cubic ordered PbZr0.5Ti0.5O3 (Fm-3m, cubic); SevenNet-0 (machine-learned potential); lowest optical-branch frequency at the BZ center (negative for an imaginary mode): -147.5 cm-1
orthorhombic TiSi2O6 (C222, orthorhombic), at a pressure of 4 GPa; rigid-ion Morse (force field); lowest optical-branch frequency at the BZ center (negative for an imaginary mode): -109.2 cm-1
orthorhombic NiAuSn8 (C222, orthorhombic); DFT-PBEsol; lowest optical-branch frequency at the BZ center (negative for an imaginary mode): 42.27 cm-1
monoclinic ordered Rb0.5K0.5LaS2 (C2/m, monoclinic); PET-OMat-S (machine-learned potential); lowest optical-branch frequency at the BZ center (negative for an imaginary mode): 65.37 cm-1
Ag3Cu3Sn2 (Pmm2); PET-MAD-S 1.6 (machine-learned potential); lowest optical-branch frequency at the BZ center (negative for an imaginary mode): 46.00 cm-1
trigonal Ti3CN2 (P-3m1, trigonal); DFT (r2SCAN); lowest optical-branch frequency at the BZ center (negative for an imaginary mode): 172.3 cm-1
α-trisilicon tetranitride (P31c, trigonal); PET-OMat-S (machine-learned potential); lowest optical-branch frequency at the BZ center (negative for an imaginary mode): 130.8 cm-1
w-boron nitride (P6_3mc, hexagonal); revPBE+D3(BJ); lowest optical-branch frequency at the BZ center (negative for an imaginary mode): 479.9 cm-1
zinc metasilicate ilmenite; DFT (r2SCAN); lowest optical-branch frequency at the BZ center (negative for an imaginary mode): 147.5 cm-1; ⟨ε∞⟩: 3.539; long-wavelength refractive index n∞ averaged over polarisation directions: 1.881; birefringence n∥ − n⊥ relative to the optic axis: 0.025; vs measured: ZnSiO3 (amorphous): refractive index 1.65 (at 589 nm)
alpha-titanium (P6_3/mmc, hexagonal), (0001) in-plane biaxial strain of -1%; DFT-PBEsol; lowest optical-branch frequency at the BZ center (negative for an imaginary mode): 119.8 cm-1
BaPbO3 (Imma), +1% uniaxial strain along [100]; DFT-PBEsol; lowest optical-branch frequency at the BZ center (negative for an imaginary mode): 47.41 cm-1
α-LiAlO2 (R-3m), -1.2% biaxial strain in the (0001) plane; DFT-PBE; lowest optical-branch frequency at the BZ center (negative for an imaginary mode): 242.9 cm-1; ⟨ε∞⟩: 3.082